Calculated properties

1. AgCuAl2Se4 (I-42m), Al on Cu's site: HSE06 (remark: further charges may be stable) transition level above valence band (+2/0) 1.48 eV, transition level below conduction band (+2/0) 0.27 eV
2. (101̄0) hexagonal CrSi₂ surface, terminated by half a plane of Si, with Cr beneath, from the bulk band edges: HSE06 electron affinity 3.25 eV
3. AsSe2 (C2/m), (310) surface, ending in Se over Se and As, from the bulk band edges: r2SCAN+rVV10 ionization potential 5.28 eV
4. (001) GaZn₂Rh₄Zr surface (P4/mmm, no. 123), terminated by half a plane of ZnGa, with 2 Rh beneath: r²SCAN work function 4.42 eV